Calculations on P trapped at a vacancy of N in Ti2N in P42/mnm (P next to 6 Ti) with r²SCAN+rVV10 on rescaled r²SCAN geometries (remark: not checked against measurements; the lowest interstitial has a host atom off its site, which may take a high barrier to reach; in the undisturbed crystal it would dissolve less, bind to vacancies more strongly and perhaps move faster) yield a vacancy trapping energy of interstitial phosphorus neglecting zero-point energy (positive when trapping is favorable) of 1.94 eV and a P–vacancy binding energy (relative to interstitial P, positive for attraction, with r2SCAN ZPE correction) of 1.94 eV.